PBEsol predicts that Ag3VSe4 (No. 217) has a mean atomic volume of 19.7 Å3/atom.
PET-OMat-S (machine-learned potential) gives Zr2CN (No. 166) a mean atomic volume of 12.6 Å3/atom.